First-principles data

[DFT (r2SCAN)] Y6Bi17TiO36 (P1), (210)-oriented surface: surface energy = 0.42 J/m²
[DFT (r2SCAN)] Nb6RhPd (Pm-3), (110)-oriented surface: surface energy = 2.68 J/m²
[DFT (r2SCAN)] Ca2AuSi3 (Fmmm), (111) surface: surface energy = 0.97 J/m²
[r²SCAN+rVV10] RhAs (Pnma), (011)-oriented surface: surface energy = 1.07 J/m²
[DFT (r2SCAN)] TcIr (P-6m2), (10-11)-oriented surface: surface energy = 3.18 J/m²
[DFT (r2SCAN)] YCo9Si4 (I4/mcm), (100)-oriented surface: surface energy = 2.35 J/m²
[DFT (r2SCAN)] antiperovskite MgNi3C, (100)-oriented surface: surface energy = 1.73 J/m²
[DFT (r2SCAN)] hexagonal NbSi2, (10-10)-oriented surface: surface energy = 2.27 J/m²
[DFT (r2SCAN)] Pd6InBi (P4/mmm), (113)-oriented surface: surface energy = 1.26 J/m²
[DFT (r2SCAN)] Ru7IrO16 (Immm), (010)-oriented surface: surface energy = 1.32 J/m²
[DFT (r2SCAN)] Zr2FeNiSb2 (R3m), (11-20)-oriented surface, nonmagnetic calculation: surface energy = 1.78 J/m²
[DFT (r2SCAN)] Fe11Si5 (Pm-3m), (110) surface: surface energy = 1.93 J/m²
[DFT (r2SCAN)] Mg15PtHf8O32 (P1), (2-11)-oriented surface: surface energy = 0.97 J/m²
[r²SCAN+rVV10] CdZnSn2As4 (I-4), (110)-oriented surface: surface energy = 0.73 J/m²
[DFT (r2SCAN)] Hf3MnFe8 (P3m1), (01-13)-oriented surface: surface energy = 2.50 J/m²
[DFT (r2SCAN)] HfW2O8 (C2/c), (110)-oriented surface: surface energy = 0.60 J/m²